orthorhombic CsK$_3$P$_2$O$_6$F$_2$ (Pmn2$_1$) by LAK (remark: doubtful: it includes the strain energy of another functional's geometry) => energy of mixing from K2PO3F and Cs2PO3F in the Pnma structure 29.53 meV/atom